α-cristobalite SiO₂(101) with a single-silanol density of 4.9 nm⁻², band of the bend of OH bonded to Si (mixed with the motion of the slab's own bonds; Si-O stretch of OH bonded to Si; 2 modes per cell) at the reacting site before the step O-H* + SiH2I2 → O-SiH2I* + HI, A_cell = 1.6 nm² / r²SCAN+rVV10 / portion of the band attributable to the stated motion: 54 %